First-principles data

| Crystal | Space group | Case | Method | Remark | Work function Φ [eV] |
|---|---|---|---|---|---|
| Co₄Cu₃ | R3̄m | (112̄0) slab, film thickness 6.2 Å | GGA-PBEsol | - | 4.5 |
| RuCuZn2 | - | (110) film, about 8 Å thick, with Ni for the outermost Cu | r²SCAN | - | 4.6 |
| Rh₂In₂Sn | - | (101̄0)-cut slab, thickness: approx. 8 Å, indexing: ordered cell, substitution: Al for outermost In | HSE | doubtful | 4.5 |
| CaCuAl | - | (100)-cut slab, thickness t ≈ 14 Å (ordered-cell indices) | HSE | - | 3.9 |
| Ni₆Zn₂C | Fm3̄m | (111) slab, film thickness 8.3 Å | r²SCAN | - | 5.2 |
| Mg₂Ir₃Sb | - | (101̄0)-cut slab, thickness: approx. 8 Å, indexing: ordered cell, substitution: Zn for outermost Mg | BEEF-vdW | - | 5.1 |
| Ti₅Pd₃ | P4/mmm | (110) slab, film thickness 6.1 Å | r²SCAN | - | 4.0 |
| Ti₂WNi | P4/mmm | (110) slab, film thickness 4.4 Å | r2SCAN+rVV10 | - | 4.4 |